1. tetragonal Mn₂FeO₃ [#119]: r2SCAN+U calculated energy gap 0.3 eV
2. Ca4RuSi [P4/nmm]: DFT (r2SCAN) formation enthalpy -0.3 eV per atom
3. cubic TlTaO₃ [#227]: G0W0 with spin-orbit coupling calculated energy gap 1.4 eV
4. trigonal In₂Sb₂B₃N₃Te₆ [#143]: hybrid DFT (HSE06) calculated energy gap 0.6 eV
5. rhombohedral Ti₂WRe₅ [#166], (011̄8) facet: DFT (r2SCAN) specific surface energy 3.2 J m⁻²
6. triclinic Rb₃As₄OCl₆F₇ [#1]: hybrid DFT (HSE06) calculated minimum direct band gap 5.05 eV, calculated band gap with SOC 5.03 eV, mass density 2.62 g cm⁻³, energy relative to competing phases 19 meV/atom
7. triclinic In₂GaAlSiTe₄ [#1], temperature: 600, bands: hse06, carriers: holes, doping: 19: phonons at Γ and the response to a field (r2SCAN+rVV10) ε_s (AMSET input) 12.1, effective polar optical phonon energy ħω_po 22 meV
8. orthorhombic Gd₂CoIrB₄ [#31], (101) facet: r2SCAN+rVV10 specific surface energy 2.3 J m⁻²
9. Ga5As5H5I2BrCl2 [Pmn21]: r2SCAN with independent particles and HSE06's gap, at 589 nm birefringence Δn at 589 nm for a photon energy below the direct gap 0.330, refractive index n at 589 nm (below the direct band gap) 2.50
10. rhombohedral SrSi(BO₃)₂ [#148]: DFT (r2SCAN) (remark: without LO-TO splitting) highest optical phonon frequency at Γ 1269 cm^-1
11. orthorhombic MnFe₈Rh₃ [#47], (111) facet: DFT (r2SCAN) workfunction 4.0 eV
12. tetragonal Si₃As₄ [#121], (001) facet: r2SCAN+rVV10 ionization energy 5.2 eV